Calculated properties

Calculations on LaF (I41/amd) with r2SCAN+rVV10 yield an atomic volume of 23 Å3/atom.
With r²SCAN, we obtain for MgInSi (P21/c) a density ρ of 4.17 g cm⁻³, a decomposition energy (negative if stable) of 64 meV per atom, a cohesive energy (E_coh) of 2.97 eV/atom and a DOS at E_F of 0.28 per eV per atom.
Calculations on magnetoplumbite-type BaFe12O19 with r2SCAN+U yield a ΔE_f of -1.8 eV/atom.
Calculations on SiTeSe (P-1) with r2SCAN+rVV10 yield an atomic volume of 31 Å3/atom.